| Formula | Case | Method | Minimum adsorbate–surface Cu–Al distance [Å] |
|---|---|---|---|
| atomic Cu adsorbed on Al-terminated θ-CuAl2(001) precovered with 10.9 Al per nm² | surface cell area 1.46 nm² | rev-vdW-DF2 | 2.48 |